DFT results

formula  space group  method  enthalpy of formation [eV per atom]
YMgGa  P63/mmc  DFT-r2SCAN  -0.46
Zn3Al  R-3m  DFT-r2SCAN  0.03
Zn2CoGa3O8  R-3m  DFT-r2SCAN  -1.88
Be2Ga2SnO7  Cmc21  DFT-r2SCAN  -2.22